Computed values

(10-10)-oriented Ge1 Ni4 Si1 Sr2 surface (No. 164), t_film = 3.5 Å | GAM (remark: doubtful) | density of states within about 0.2 eV of the Fermi level 1.060 states/eV per atom
WZnAl2 (I-4m2), (100) surface, 3.7 Å film | SCAN+rVV10 | density of states within about 0.2 eV of the Fermi level 0.583 states/eV per atom
mcbirneyite (Cu3V2O8), (001) surface, t_film = 6.1 Å | GGA-PBEsol | density of states within about 0.2 eV of the Fermi level 0.462 states/eV per atom | spin polarisation near the Fermi level -80.60 % | largest spin moment on one atom 0.375 μB
Hf1 Ir2 Sc1 (No. 123) | GGA-PBEsol | density of states within about 0.2 eV of the Fermi level 0.476 states/eV per atom | mean Fermi velocity 5.126 10⁵ m/s | shear modulus (Hill average) 73.97 GPa | Young's modulus (Hill average) 196.3 GPa | elastic constant C11 282.1 GPa | elastic constant C12 121.3 GPa
Ag1 Hf1 Zr2, (110) surface slab, thickness ≈ 9 Å, Sc substituted for the outermost Zr | GGA-PBEsol | density of states within about 0.2 eV of the Fermi level 1.058 states/eV per atom
F6 Rb1 Te1, (11-20) surface slab, roughly 8 angstroms thick, using the ordered phase's crystallographic axes | SOGGA (remark: doubtful: the average over energy may be far from the value at the Fermi level itself, and can even change the other way) | density of states within about 0.2 eV of the Fermi level 0.634 states/eV per atom
Ag1 Au4 Pd4, (100) surface slab, thickness ≈ 8 Å, indices referred to the ordered cell, Cu substituted for the outermost Au | DFT-LDA | density of states within about 0.2 eV of the Fermi level 0.898 states/eV per atom
(010)-oriented Ca1 Cu1 La1 Ni1 surface (No. 38), t_film = 5.9 Å | GGA-PBEsol | density of states within about 0.2 eV of the Fermi level 0.871 states/eV per atom
Ir1 Si2 Ti2 (No. 127) | N12 | density of states within about 0.2 eV of the Fermi level 0.561 states/eV per atom
Ti2C, (100) film, about 10 Å thick, with Zr for the outermost Ti | rMS-RPBEl | density of states within about 0.2 eV of the Fermi level 0.714 states/eV per atom | spin polarisation near the Fermi level 12.81 % | largest spin moment on one atom 0.249 μB
(10-10)-oriented Hf5 In1 surface (No. 189), t_film = 18.8 Å | r2SCAN meta-GGA | density of states within about 0.2 eV of the Fermi level 0.849 states/eV per atom
(110)-oriented Fe2 Ga1 Ti3 surface (No. 123), t_film = 4.1 Å | optB88-vdW | density of states within about 0.2 eV of the Fermi level 0.824 states/eV per atom
(100)-oriented P1 S2 Sc4 Si1 surface (No. 119), t_film = 5.2 Å | GGA-PBEsol (remark: doubtful) | density of states within about 0.2 eV of the Fermi level 0.406 states/eV per atom
(010)-oriented La3 Ni1 Pt2 Sn2 Zn1 surface (No. 38), t_film = 19.4 Å | HSEsol | density of states within about 0.2 eV of the Fermi level 0.530 states/eV per atom
La4HfAs5 (I4), (100) surface, 9.4 Å film | r²SCAN+SOC | density of states within about 0.2 eV of the Fermi level 0.376 states/eV per atom
LaIrGeN, (100) film, about 10 Å thick (on the ordered crystal's own axes), with Pd for the outermost Ir | r2SCAN meta-GGA | density of states within about 0.2 eV of the Fermi level 0.369 states/eV per atom
(100)-oriented Au1 Co2 Hf2 surface (No. 127), t_film = 3.5 Å | PBEsol+SOC | density of states within about 0.2 eV of the Fermi level 0.952 states/eV per atom | largest spin moment on one atom 0.762 μB | largest orbital moment on one atom, in size 0.072 μB
(010)-oriented Hf2 N1 Ti1 surface (No. 71), t_film = 8.1 Å | HSE06 hybrid DFT | density of states within about 0.2 eV of the Fermi level 0.489 states/eV per atom
Ni3Ge2 (R-3m), (0001) surface, 12.2 Å film | HISS | density of states within about 0.2 eV of the Fermi level 0.380 states/eV per atom
MoRh2 (Pnma), (001) surface, 8.2 Å film | GGA-PBEsol | density of states within about 0.2 eV of the Fermi level 0.796 states/eV per atom
(111)-oriented Cd3 Zr1 surface (No. 221), t_film = 12.5 Å | HSE06 hybrid DFT | density of states within about 0.2 eV of the Fermi level 0.624 states/eV per atom
(110)-oriented Co2 Cu1 Pt2 surface (No. 44), t_film = 8.5 Å | HSE06 hybrid DFT (remark: doubtful: the run may have ended in a false, metastable or unconverged electronic or spin state) | density of states within about 0.2 eV of the Fermi level 0.307 states/eV per atom | spin polarisation near the Fermi level -8.69 % | largest spin moment on one atom 2.353 μB
(010)-oriented Al3 Ni7 surface (No. 12), t_film = 3.6 Å | r2SCAN meta-GGA | density of states within about 0.2 eV of the Fermi level 1.017 states/eV per atom
(100)-oriented Ru1 Sb2 Sr1 surface (No. 129), t_film = 10.9 Å | v2-sregTM | density of states within about 0.2 eV of the Fermi level 0.767 states/eV per atom
(11-20)-oriented Nb1 Ni2 Ti1 Zn2 surface (No. 164), t_film = 8.5 Å | N12 | density of states within about 0.2 eV of the Fermi level 0.973 states/eV per atom
Ni2BiS (Pmma) | vdW-DF2 | density of states within about 0.2 eV of the Fermi level 0.595 states/eV per atom
(001)-oriented β-LiSn surface, t_film = 17.1 Å | optPBE-vdW | density of states within about 0.2 eV of the Fermi level 0.416 states/eV per atom
Pd4AgSn, (100) film, about 8 Å thick (on the ordered crystal's own axes), with Au for the outermost Pd | TM (remark: doubtful) | density of states within about 0.2 eV of the Fermi level 0.346 states/eV per atom
Sc2GaSn3 (I41/amd), (001) surface, 22.6 Å film | HISS | density of states within about 0.2 eV of the Fermi level 0.409 states/eV per atom
(110)-oriented Ga2 La1 Sc1 surface (No. 225), t_film = 7.5 Å | GGA-PBEsol | density of states within about 0.2 eV of the Fermi level 1.297 states/eV per atom
Ba3Al4 (Immm), (100) surface, 11.4 Å film | HISS | density of states within about 0.2 eV of the Fermi level 0.857 states/eV per atom
(100)-oriented S5 Sc5 Se1 surface (No. 12), t_film = 16.4 Å | HSE06 hybrid DFT | density of states within about 0.2 eV of the Fermi level 0.273 states/eV per atom